Formula, Space group, System, Method, Remark, E_form [eV/atom], experimental value
HfWC, "Pnma, orthorhombic", -, MACE-MPA-0 (machine-learned potential), -, -0.40, -
orthorhombic strontium tin oxide, "Pnma, orthorhombic", -, r2SCAN meta-GGA, doubtful: it includes the strain energy of another functional's geometry, -2.51, -
EuRhP, "P2_13, cubic", -, PBE+U, -, -1.06, -
Ga2SeS, P-6m2, -, DFT-LDA, doubtful: it includes the strain energy of another functional's geometry, -0.62, -
anti-Ruddlesden-Popper Ca4Sb2O, "I4/mmm, tetragonal", -, GGA-PBE, -, -1.63, -
tungsten(IV) oxide, "P2_1/c, monoclinic", -, GGA-PBE, -, -1.60, "formation enthalpy = -589.5 kJ/mol, or -2.037 eV/atom (monoclinic, 298 K)"
GeSc4Te7, "P-3m1, trigonal", -, PBE+D2, doubtful: it includes the strain energy of another functional's geometry, -0.96, -
CsCl-type thallous bromide, "Pm-3m, cubic", -, DFT-LDA, -, -0.97, formation enthalpy = -173 kJ/mol (CsCl type)
bismuth(I) iodide, "F-43m, cubic", -, PET-OMat-S (machine-learned potential), doubtful: it includes the strain energy of another functional's geometry, 0.50, BiI (C2/m): formation enthalpy = -13.33 kcal/mol (298 K)
Ag5CuBi2, Pmm2, -, PW91, -, 0.10, -
PbCdS2, "Cm, monoclinic", -, AM05, doubtful: it includes the strain energy of another functional's geometry, -0.41, -
Sn2MgO3, Cmme, -, rev-vdW-DF2, -, -1.76, -
Cr4C3N, "Pm-3m, cubic", -, GGA-PBE, not the ground state; doubtful: it includes the strain energy of another functional's geometry, -0.01, -
h-MgO, P63/mmc, started as P63/mmc, DFT-LDA, -, -3.05, MgO (Fm-3m): formation enthalpy = -601.6 kJ/mol
Zr4Al2CN, "P-3m1, trigonal", -, PET-MAD-S 1.6 (machine-learned potential), -, -0.99, -
C40 moly disilicide, -, -, DFT-LDA, -, -0.56, MoSi2 (I4/mmm): formation enthalpy = -132 kJ/mol
ordered Sn0.25Si0.75O2, "R3m, rhombohedral", -, DFT-LDA, doubtful: it includes the strain energy of another functional's geometry, -2.48, -
FeCoPt2, "Pmmm, orthorhombic", -, GGA-PBEsol, -, -0.14, -
ordered HTa0.5Nb0.5O3, "C2/c, monoclinic", -, MACE-MPA-0 (machine-learned potential), -, -2.33, -
indium orthophosphate, "Pnma, orthorhombic", -, r2SCAN meta-GGA, -, -2.29, -
Ba2ScNbO6, "P4/mmm, tetragonal", -, GGA-PBEsol, -, -3.17, -
TaSbV2O10, "Pm, monoclinic", -, GGA-PBE, -, -2.14, -
CuZnO2, Pmma, -, rVV10, -, -0.82, -
InGaSbAs, R3m, -, GGA-PBE, -, -0.13, -